Computed values

Q: What does r2SCAN on HSE06 geometries give for Y on Ti's site next to interstitial H in anatase TiO2 (I41/amd) (charge +1, spin 1/2, about Cs symmetry, nucleus: Ti with 6 O at 1.82 to 2.13 Å, 2.13 Å from the atom with the most spin) (remark: a lower, rearranged state exists)?
A: The C_Q(⁴⁷Ti) is 27.0 MHz and the spin density integrated over the atom's Voronoi cell is -0.021 electrons.

Task: estimate the r2SCAN on HSE06 geometries result for the Ti_Al–Be_Al complex in AlN (charge -1, spin 1/2, about Cs symmetry, nucleus: Ti with 5 N at 1.91 to 2.74 Å, part of the defect and with the most spin) (remark: not checked against measurements).
Answer: C_Q(⁴⁷Ti) 28.8 MHz